Simulation summary

harmonic transition-state theory on RPBE//rev-vdW-DF2 run on the reaction CH3Br* → CH3* + Br* on Al-terminated γ-TiAl(110) finished: decadic logarithm of the forward rate coefficient in s⁻¹ at 200 °C = 4.2, decadic logarithm of the forward rate coefficient in s⁻¹ at 300 °C = 5.7, decadic logarithm of the forward rate coefficient in s⁻¹ at 400 °C = 6.7, 300 °C reverse rate constant per site at unit coverages, log10(k/s⁻¹) = -5.1, log10 of the reactive sticking coefficient at 300 °C = -9.4
harmonic transition-state theory on optB88-vdW//rev-vdW-DF2 run on the reaction Hf(N(CH3)2)(NH3)* → Hf(NH3)* + N(CH3)2* on Hf/N-terminated HfN(100) (remark: the same calculation in rev-vdW-DF2 missed its lab check on barriers; the program warned about an electronic state) finished: decadic logarithm of the forward rate coefficient in s⁻¹ at 200 °C = -0.7, decadic logarithm of the forward rate coefficient in s⁻¹ at 300 °C = 1.7, decadic logarithm of the forward rate coefficient in s⁻¹ at 400 °C = 3.3, 300 °C reverse rate constant per site at unit coverages, log10(k/s⁻¹) = 8.3
harmonic transition-state theory on rev-vdW-DF2 run on the reaction SiH2Cl* → SiH2* + Cl* on Cu(111) (remark: this method missed its lab check on barriers) finished: decadic logarithm of the forward rate coefficient in s⁻¹ at 200 °C = 9.4, decadic logarithm of the forward rate coefficient in s⁻¹ at 300 °C = 9.9, decadic logarithm of the forward rate coefficient in s⁻¹ at 400 °C = 10.3, 300 °C reverse rate constant per site at unit coverages, log10(k/s⁻¹) = 10.3
harmonic transition-state theory on RPBE//rev-vdW-DF2 run on PF3* dissociation to PF2* + F* at the (111) surface of iridium finished: decadic logarithm of the forward rate coefficient in s⁻¹ at 200 °C = -3.5, decadic logarithm of the forward rate coefficient in s⁻¹ at 300 °C = -0.7, decadic logarithm of the forward rate coefficient in s⁻¹ at 400 °C = 1.3, 300 °C reverse rate constant per site at unit coverages, log10(k/s⁻¹) = 4.9, log10 of the reactive sticking coefficient at 300 °C = -6.5
harmonic transition-state theory on RPBE//rev-vdW-DF2 run on the reaction MoI4* + SiCl3* → MoI3* + SiCl3I* on Si-terminated hexagonal MoSi2(10-11) (remark: the surface itself rearranges; close to its periodic image, so may depend on the cell's size; only an estimate, as no saddle converged; further bonds break past the saddle) finished: log10 of the forward rate constant in s⁻¹ at 200 °C, per site at unit coverages = 3.6, log10 of the forward rate constant in s⁻¹ at 300 °C, per site at unit coverages = 5.2, log10 of the forward rate constant in s⁻¹ at 400 °C, per site at unit coverages = 6.3, 300 °C reverse rate constant per site at unit coverages, log10(k/s⁻¹) = 5.0
harmonic transition-state theory on rev-vdW-DF2 run on the reaction Mo(CO)(NO)* → Mo(NO)* + CO* on Mo(110) (remark: this method missed its lab check on barriers) finished: decadic logarithm of the forward rate coefficient in s⁻¹ at 200 °C = -0.6, decadic logarithm of the forward rate coefficient in s⁻¹ at 300 °C = 1.7, decadic logarithm of the forward rate coefficient in s⁻¹ at 400 °C = 3.3
harmonic transition-state theory on r²SCAN+rVV10//rev-vdW-DF2 run on reaction AlH2(EtCp)* → AlH2* + (EtCp)* on Al-terminated RuAl(100) (remark: the same calculation in rev-vdW-DF2 missed its lab check on barriers) finished: decadic logarithm of the forward rate coefficient in s⁻¹ at 200 °C = 3.8, decadic logarithm of the forward rate coefficient in s⁻¹ at 300 °C = 5.3, decadic logarithm of the forward rate coefficient in s⁻¹ at 400 °C = 6.5, 300 °C reverse rate constant per site at unit coverages, log10(k/s⁻¹) = 8.9, log10 of the reactive sticking coefficient at 300 °C = 0.0
harmonic transition-state theory on optB88-vdW//rev-vdW-DF2 run on CCHCHCHCCHCH2CO* dissociation into CH2CHCCHCHCHC* and CO* on Rh(111) (remark: the same calculation in rev-vdW-DF2 missed its lab check on barriers) finished: decadic logarithm of the forward rate coefficient in s⁻¹ at 200 °C = 4.7, decadic logarithm of the forward rate coefficient in s⁻¹ at 300 °C = 6.2, decadic logarithm of the forward rate coefficient in s⁻¹ at 400 °C = 7.3, 300 °C reverse rate constant per site at unit coverages, log10(k/s⁻¹) = -2.6
harmonic transition-state theory on RPBE//rev-vdW-DF2 run on Ta(NH3)F* isomerization to Ta(NH2)(HF)* on ε-TaN(10-11) (N termination) finished: decadic logarithm of the forward rate coefficient in s⁻¹ at 200 °C = -6.4, decadic logarithm of the forward rate coefficient in s⁻¹ at 300 °C = -2.8, decadic logarithm of the forward rate coefficient in s⁻¹ at 400 °C = -0.3, log10 kr (s⁻¹) for the reverse reaction at 300 °C = 11.3
harmonic transition-state theory on r²SCAN+rVV10//rev-vdW-DF2 run on CH2NH* dissociation to CH2N* + H* at the (0001) surface of ruthenium (remark: the same calculation in rev-vdW-DF2 missed its lab check on barriers) finished: decadic logarithm of the forward rate coefficient in s⁻¹ at 200 °C = 7.3, decadic logarithm of the forward rate coefficient in s⁻¹ at 300 °C = 8.3, decadic logarithm of the forward rate coefficient in s⁻¹ at 400 °C = 9.1, 300 °C reverse rate constant per site at unit coverages, log10(k/s⁻¹) = 0.4, log10 of the reactive sticking coefficient at 300 °C = 0.0
harmonic transition-state theory on optB88-vdW//rev-vdW-DF2 run on decomposition of adsorbed cyclo[C(CH2CH3)(SiCl3)CHCHCHCH] to surface-bound ethylcyclopentadienyl and SiCl3 on the ruthenium/silicon-terminated (110) face of CsCl-structured RuSi (remark: the same calculation in rev-vdW-DF2 missed its lab check on barriers; a much lower path may exist) finished: decadic logarithm of the forward rate coefficient in s⁻¹ at 200 °C = 1.5, decadic logarithm of the forward rate coefficient in s⁻¹ at 300 °C = 3.7, decadic logarithm of the forward rate coefficient in s⁻¹ at 400 °C = 5.2, 300 °C reverse rate constant per site at unit coverages, log10(k/s⁻¹) = -9.2, log10 of the reactive sticking coefficient at 300 °C = -7.9
harmonic transition-state theory on RPBE//rev-vdW-DF2 run on CHNH* dissociation into CH* and NH* on Pt(111) finished: decadic logarithm of the forward rate coefficient in s⁻¹ at 200 °C = -7.2, decadic logarithm of the forward rate coefficient in s⁻¹ at 300 °C = -3.7, decadic logarithm of the forward rate coefficient in s⁻¹ at 400 °C = -1.3, 300 °C reverse rate constant per site at unit coverages, log10(k/s⁻¹) = -5.1
harmonic transition-state theory on optB88-vdW//rev-vdW-DF2 run on reaction AlCpI* → AlI* + (Cp)* on Al/Rh-terminated RhAl(110) (remark: the same calculation in rev-vdW-DF2 missed its lab check on barriers) finished: decadic logarithm of the forward rate coefficient in s⁻¹ at 200 °C = 11.0, decadic logarithm of the forward rate coefficient in s⁻¹ at 300 °C = 11.4, decadic logarithm of the forward rate coefficient in s⁻¹ at 400 °C = 11.7, 300 °C reverse rate constant per site at unit coverages, log10(k/s⁻¹) = 10.5
harmonic transition-state theory on optB88-vdW//rev-vdW-DF2 run on Co(CH3NC(CH3)NCH2)(Me-amd)* → Co(Me-amd)* + CH3NC(CH3)NCH2* on the Co/Si-terminated CoSi(100) surface, Me-amd: N,N'-dimethylacetamidinate (remark: the same calculation in rev-vdW-DF2 missed its lab check on barriers; no saddle, and the path may rise further) finished: decadic logarithm of the forward rate coefficient in s⁻¹ at 200 °C = 8.5, decadic logarithm of the forward rate coefficient in s⁻¹ at 300 °C = 9.2, decadic logarithm of the forward rate coefficient in s⁻¹ at 400 °C = 9.8, 300 °C reverse rate constant per site at unit coverages, log10(k/s⁻¹) = 8.7
harmonic transition-state theory on RPBE//rev-vdW-DF2 run on surface reaction CH3N(CH3)CH2C(CH3)O* → CH3N(CH3)CH2C(CH2)O* + H* on the Ni-terminated δ-Ni2Si(100) surface (axes b < a < c) finished: decadic logarithm of the forward rate coefficient in s⁻¹ at 200 °C = 5.8, decadic logarithm of the forward rate coefficient in s⁻¹ at 300 °C = 6.9, decadic logarithm of the forward rate coefficient in s⁻¹ at 400 °C = 7.6, 300 °C reverse rate constant per site at unit coverages, log10(k/s⁻¹) = 7.5, log10 of the reactive sticking coefficient at 300 °C = -9.1
harmonic transition-state theory on RPBE//rev-vdW-DF2 run on the reaction Ta(C2H5)Br4* + H* → TaBr4* + C2H6* on Al-terminated Al3Ta(110) (remark: a lower minimum lies just before the saddle) finished: log10 of the forward rate constant in s⁻¹ at 200 °C, per site at unit coverages = 8.7, log10 of the forward rate constant in s⁻¹ at 300 °C, per site at unit coverages = 9.5, log10 of the forward rate constant in s⁻¹ at 400 °C, per site at unit coverages = 10.0
harmonic transition-state theory on optB88-vdW//rev-vdW-DF2 run on elementary step Co(CH2CHCH2)(CO)2* + * → Co(CH2CHCH2)(CO)* + CO* on Si-terminated CoSi2(111) (remark: the same calculation in rev-vdW-DF2 missed its lab check on barriers; no saddle, as the path falls straight to the products) finished: decadic logarithm of the forward rate coefficient in s⁻¹ at 200 °C = 10.1, decadic logarithm of the forward rate coefficient in s⁻¹ at 300 °C = 10.6, decadic logarithm of the forward rate coefficient in s⁻¹ at 400 °C = 11.0, 300 °C reverse rate constant per site at unit coverages, log10(k/s⁻¹) = 1.5
harmonic transition-state theory on optB88-vdW//rev-vdW-DF2 run on reaction vtms* → Si(CH3)3* + CH2CH* on Al-terminated θ-CuAl2(001), vtms: vinyltrimethylsilane, SiC5H12 (remark: the same calculation in rev-vdW-DF2 missed its lab check on barriers) finished: decadic logarithm of the forward rate coefficient in s⁻¹ at 200 °C = -0.3, decadic logarithm of the forward rate coefficient in s⁻¹ at 300 °C = 1.9, decadic logarithm of the forward rate coefficient in s⁻¹ at 400 °C = 3.4, 300 °C reverse rate constant per site at unit coverages, log10(k/s⁻¹) = 0.8, log10 of the reactive sticking coefficient at 300 °C = -2.7
harmonic transition-state theory on optB88-vdW//rev-vdW-DF2 run on reaction Co(iPr-amd)* → Co(CH3CH(CH2)NC(CH3)NCH(CH3)CH3)* + H* on Co(0001), iPr-amd: N,N'-diisopropylacetamidinate (remark: the same calculation in rev-vdW-DF2 missed its lab check on barriers) finished: decadic logarithm of the forward rate coefficient in s⁻¹ at 200 °C = 4.1, decadic logarithm of the forward rate coefficient in s⁻¹ at 300 °C = 5.7, decadic logarithm of the forward rate coefficient in s⁻¹ at 400 °C = 6.8, 300 °C reverse rate constant per site at unit coverages, log10(k/s⁻¹) = 5.5
harmonic transition-state theory on RPBE//rev-vdW-DF2 run on reaction Al(C2H5)2(EtCp)* → Al(C2H5)(EtCp)* + C2H5* on Al/Ir-terminated IrAl(110) finished: decadic logarithm of the forward rate coefficient in s⁻¹ at 200 °C = 9.0, decadic logarithm of the forward rate coefficient in s⁻¹ at 300 °C = 9.8, decadic logarithm of the forward rate coefficient in s⁻¹ at 400 °C = 10.4, 300 °C reverse rate constant per site at unit coverages, log10(k/s⁻¹) = 4.8, log10 of the reactive sticking coefficient at 300 °C = -3.8
harmonic transition-state theory on r²SCAN+rVV10//rev-vdW-DF2 run on decomposition of chemisorbed or physisorbed CH3I to surface-bound CH3 and I on N/Ti-terminated TiN(100) (remark: the same calculation in rev-vdW-DF2 missed its lab check on barriers) finished: decadic logarithm of the forward rate coefficient in s⁻¹ at 200 °C = 12.6, decadic logarithm of the forward rate coefficient in s⁻¹ at 300 °C = 12.6, decadic logarithm of the forward rate coefficient in s⁻¹ at 400 °C = 12.6, 300 °C reverse rate constant per site at unit coverages, log10(k/s⁻¹) = -3.3, log10 of the reactive sticking coefficient at 300 °C = 0.0
harmonic transition-state theory on RPBE//rev-vdW-DF2 run on CH3C(CH2)(CH3)N* dissociation into CH3C(CH3)N* and CH2* on W(110) finished: decadic logarithm of the forward rate coefficient in s⁻¹ at 200 °C = 7.7, decadic logarithm of the forward rate coefficient in s⁻¹ at 300 °C = 8.7, decadic logarithm of the forward rate coefficient in s⁻¹ at 400 °C = 9.5, 300 °C reverse rate constant per site at unit coverages, log10(k/s⁻¹) = 3.7
harmonic transition-state theory on rev-vdW-DF2 run on dissociation of adsorbed SiHCl into adsorbed SiCl and an adsorbed H atom on Si-terminated IrSi(011) (axes b < a < c) (remark: this method missed its lab check on barriers; the saddle has no imaginary mode on a rigid slab) finished: decadic logarithm of the forward rate coefficient in s⁻¹ at 200 °C = 9.6, decadic logarithm of the forward rate coefficient in s⁻¹ at 300 °C = 10.2, decadic logarithm of the forward rate coefficient in s⁻¹ at 400 °C = 10.6, 300 °C reverse rate constant per site at unit coverages, log10(k/s⁻¹) = 10.3
harmonic transition-state theory on RPBE//rev-vdW-DF2 run on the reaction MoO(OH)N* + H* → MoON* + H2O* on Mo/N-terminated β-Mo2N(001) (remark: the saddle is only one stage's, and another may be higher; DFT didn't follow the whole path) finished: log10 of the forward rate constant in s⁻¹ at 200 °C, per site at unit coverages = -6.3, log10 of the forward rate constant in s⁻¹ at 300 °C, per site at unit coverages = -2.8, log10 of the forward rate constant in s⁻¹ at 400 °C, per site at unit coverages = -0.4, 300 °C reverse rate constant per site at unit coverages, log10(k/s⁻¹) = 11.0